Simulation summary

compound, system, theory, remark, result
amorphous HfO2 surface with an OH density of 6.7 nm⁻², "reaction [C6H6N]* + HfCpCl3 → Cl* + [C6H6N]Hf(C5H5)Cl2 (HfCpCl3 = trichloro(cyclopentadienyl)hafnium) at a full inhibitor layer of aniline (bound by aniline + OH* → C6H6N* + H2O; 4.2 per nm²), 1.19 nm² supercell", ωB97M-V//r2SCAN+rVV10, not checked against measurements; one patch of a glass that a learned potential made, transition-state energy (relative to the separated reactants) 0.43 eV; activation barrier (from the adsorbed state) 1.12 eV; reaction energy (from the separated reactants to the adsorbed products) -0.88 eV; reaction energy (from the separated reactants to the separated products) 0.11 eV
pristine Ru(0001), "reaction Hf(NMe2)4 → C8H23HfN4* + H* (by C-H scission; Hf(NMe2)4 = tetrakis(dimethylamido)hafnium) at a full inhibitor layer of octylphosphonic acid (bound by OctPO3H2 → PC8H18O3* + ½ H2; 5.7 per nm²), less one molecule per cell,, 1.57 nm² supercell", r2SCAN+rVV10, "not checked against measurements; from a constrained structure, not a true saddle; the reference layer relaxed to a lower form", "transition-state energy (relative to the separated reactants) 5.54 eV; activation barrier (from the adsorbed state) 6.28 eV; shift of the transition-state energy by the inhibitor (inhibited less uninhibited surface, each at its best site) 9.12 eV"
bare W(110), "reaction SiH3(NSi2H6) → SiH2(NSi2H6)* + H* at a full inhibitor layer of butanethiol (bound by BuSH → C4H9S* + ½ H2; 6.1 per nm²), less one molecule per cell,, 1.48 nm² cell", rev-vdW-DF2//r2SCAN+rVV10, not checked against measurements; other bonds change too; the reference layer relaxed to a lower form; the top may be a constrained point on the way into the layer, "transition-state energy (relative to the separated reactants) 0.04 eV; shift of the transition-state energy by the inhibitor (inhibited less uninhibited surface, each at its best site) 6.03 eV"
pristine Cu(111), "reaction [C4H9S]* + CoCp(CO)2 → [C4H9S]Co(C5H5)(CO)* + CO (CoCp(CO)2 = dicarbonyl(cyclopentadienyl)cobalt) at a full inhibitor layer of butanethiol (bound by BuSH → C4H9S* + ½ H2; 6.1 per nm²), less one molecule per cell,, 1.48 nm² supercell", optB88-vdW//r2SCAN+rVV10, not checked against measurements; the top may be a constrained point on the way into the layer, transition-state energy (relative to the separated reactants) 1.57 eV; activation barrier (from the adsorbed state) 2.22 eV